Simulation summary

BaSrTi2O6 (P4mm) | DFT-PBE (remark: doubtful: it includes the strain energy of another functional's geometry) | formation energy per atom -3.1 eV per atom